First-principles data

At the DFT-r2SCAN level, Pd5B2 in contact with Ge(110) shows an interface energy per unit area of 0.25 J/m².